{"formula": "rhombohedral Ca5O4S", "sg": "R-3m", "xc": "DFT (r2SCAN)", "cell volume per atom [Å³/atom]": 15.4}
{"formula": "monoclinic Cu16PtSi7O24", "sg": "Pm", "xc": "B3LYP", "remark": "the magnetic order is undecided", "net spin moment [μ_B/atom]": 0.04}
{"formula": "Ag7AuSi2O8", "sg": "P1", "xc": "DFT (r2SCAN)", "net spin moment [μ_B/atom]": 0.00}
{"formula": "triclinic Mg16Sb8N23F", "sg": "P1", "xc": "r2SCANh", "cell volume per atom [Å³/atom]": 13.5}
{"formula": "tetragonal Hg2CdZnS4(0 0 1) surface", "sg": "P-4", "xc": "DFT (r2SCAN)", "valence band maximum below the vacuum level [eV]": 5.98}
{"formula": "monoclinic PtTe4", "sg": "C2/m", "xc": "r2SCAN+rVV10", "crystallographic density Dx [g/cm³]": 8.80, "energy relative to competing phases [meV atom⁻¹]": 94, "cohesive energy of the solid [eV atom⁻¹]": 3.39, "DOS(EF) [per eV per atom]": 0.53}
{"formula": "monoclinic Ca9In3O2", "sg": "C2/m", "xc": "DFT (r2SCAN)", "net spin moment [μ_B/atom]": 0.03}
{"formula": "orthorhombic LaNi4Si", "sg": "Cmmm", "xc": "DFT (PBEsol)", "calculated bandgap [eV]": 0.00}
{"formula": "orthorhombic OsIr2", "sg": "Immm", "xc": "r2SCAN+rVV10", "G-modulus [GPa]": 275, "elastic modulus [GPa]": 674}
{"formula": "cubic platinum pernitride", "sg": "Pa-3", "xc": "DFT (r2SCAN)", "ΔEf [eV atom⁻¹]": 0.35}
{"formula": "orthorhombic Rh5Zn2In5", "sg": "Pmn21", "xc": "hybrid DFT (HSE06)", "calculated bandgap [eV]": 0.00}
{"formula": "tetragonal Mg2Ir4Hg2Al", "sg": "I4/mmm", "case": "without spin polarization", "xc": "DFT (r2SCAN)", "crystallographic density Dx [g/cm³]": 14.58, "cohesive energy of the solid [eV atom⁻¹]": 4.28, "DOS(EF) [per eV per atom]": 0.396}
{"formula": "orthorhombic BeCN2", "sg": "Cmc21", "xc": "r2SCAN+rVV10", "cell volume per atom [Å³/atom]": 7.5}
{"formula": "trigonal CsCuPd3Se4", "sg": "P3m1", "xc": "r2SCAN+rVV10", "net spin moment [μ_B/atom]": 0.00}
{"formula": "monoclinic Y9ON6F5", "sg": "Cm", "xc": "DFT (r2SCAN)", "cell volume per atom [Å³/atom]": 14.1}
{"formula": "α-NaFeO2-type KBiSe2", "case": "point defect V_{Bi}^0", "xc": "r2SCAN+rVV10", "change in net spin moment caused by a single vacancy [Bohr magnetons]": 0.99}
{"formula": "monoclinic Zn2InAlAs2S2", "sg": "P21", "xc": "G0W0 with spin-orbit coupling", "calculated bandgap [eV]": 2.03}
{"formula": "tetragonal ordered TiGa0.5Al0.5", "sg": "P4/mmm", "xc": "DFT (r2SCAN)", "ΔEf [eV atom⁻¹]": -0.49}
{"formula": "PtMo12S24", "sg": "P3m1", "case": "(10-13) surface", "xc": "r2SCAN+rVV10", "remark": "may be polar", "E_surf [J m-2]": 1.29}
{"formula": "hexagonal thallium(I) arsenate", "sg": "P63", "xc": "HSEsol", "calculated smallest direct gap [eV]": 3.49, "calculated band gap including spin-orbit coupling [eV]": 3.19, "crystallographic density Dx [g/cm³]": 7.35}
{"formula": "trigonal Zn35Pd2O39", "sg": "P3", "xc": "hybrid DFT (HSE06)", "calculated band gap including spin-orbit coupling [eV]": 2.16, "crystallographic density Dx [g/cm³]": 5.81, "energy relative to competing phases [meV atom⁻¹]": 52}
{"formula": "orthorhombic Ca2BiRu2O7", "sg": "Cmc21", "xc": "r2SCAN+rVV10", "ΔEf [eV atom⁻¹]": -1.89}
{"formula": "K2Pd3SnSe6", "sg": "R-3m", "xc": "DFT (r2SCAN)", "ΔEf [eV atom⁻¹]": -0.74}
{"formula": "rhombohedral ordered Mg0.5Hg0.5Te", "sg": "R3m", "xc": "hybrid DFT (HSE06)", "calculated smallest direct gap [eV]": 1.03}